DFT results

| compound | space group | theory | result |
|---|---|---|---|
| Zr6Ni16Si7 G-phase | - | r2SCAN | average Bader charge of Zr 1.54 e; average Bader charge of Ni -0.58 e; average Bader charge of Si 0.02 e |
| monoclinic ZnAl2Se2S2 | Pm, No. 6 | r2SCAN | average Bader charge of Zn 0.86 e; average Bader charge of Al 2.29 e; average Bader charge of Se -1.26 e; average Bader charge of S -1.46 e |
| orthorhombic ScZn2In | Ama2, No. 40 | r2SCAN | average Bader charge of Sc 1.43 e; average Bader charge of Zn -0.44 e; average Bader charge of In -0.55 e |
| tetragonal Ba2Pt3AuBi4 | P-4m2, No. 115 | r2SCAN+rVV10 | average Bader charge of Ba 1.32 e; average Bader charge of Pt -1.02 e; average Bader charge of Au -0.67 e; average Bader charge of Bi 0.28 e |